DFT results

[PBEsol ΔSCF on r2SCAN geometries] MIM structure with a monoclinic ZrO2(010) dielectric, TiN(001) electrodes and 5.5 × 10¹⁴ cm⁻² of excess O, Zr atom (bonded to 6 O at 2.07 to 2.33 Å and 1 N at 2.35 Å; bonded to the added N; 3.0 Å into the monoclinic ZrO2(010) from the electrode's outer plane) at N on O's site (0.7 Å outside the electrode's outer plane) in a stack (remark: atoms' shifts narrowly missed their lab check; one small model of the interface; includes a wider rearrangement of the stack; atoms move off their sites; a final state screened by an electron from the metal, up to 1 eV under the poorly screened one; the oxide's binding energies are probably too high): Fermi-referenced Zr 3d binding energy of the solid minus the vacuum-referenced value for ZrF4 gas = -9.17 eV
[r2SCAN ΔSCF] orthorhombic Hf0.5Zr0.5O2 between W(001) electrodes with 6.0 more O per nm², Zr atom (bonded to 7 O at 2.04 to 2.49 Å; 2.9 Å from the defect's centre; 2.4 Å into the orthorhombic Hf0.5Zr0.5O2 from the electrode's outer plane that the polarization points towards) at a W vacancy (in the electrode's outer plane that the polarization points towards) in a stack (remark: atoms' shifts narrowly missed their lab check; one small model of the interface; the stack has a lower, rebuilt form; includes a wider rearrangement of the stack; atoms move off their sites; a final state screened by an electron from the metal, up to 1 eV under the poorly screened one; the oxide's binding energies are probably too high): Fermi-referenced Zr 3d binding energy of the solid minus the vacuum-referenced value for ZrF4 gas = -8.87 eV